Computed values

We ran r²SCAN+rVV10 on the etch step (*Si)SiCl3 → *SiCl + SiCl2(g) (SiCl2 leaving; once the site has reacted with 2 HCl) on Si(100)-(2×1) passivated with one H per dimer atom (two per dimer) (1.18 nm² cell) (remark: this method missed its lab check on barriers) and found that its energy barrier is 1.70 eV, its activation energy of the reverse reaction, measured from the adsorbed products is 0.16 eV and its overall barrier height with desorption, max(E_j − E_i) for state j after state i is 1.93 eV.

We ran rev-vdW-DF2//r²SCAN+rVV10 on the reaction CoCp(CO)2 → Co(C5H5)(CO)* + CO (CoCp(CO)2 = dicarbonyl(cyclopentadienyl)cobalt) on a-SiO2 with an OH site density of 4.1 sites/nm² (1.45 nm² cell) (remark: r2SCAN+rVV10 missed its lab check on barriers; one patch of a glass that a learned potential made; the slab has a lower form) and found that its activation barrier relative to the adsorbed state is 2.24 eV and its E_TS − E(separated reactants) is 1.41 eV.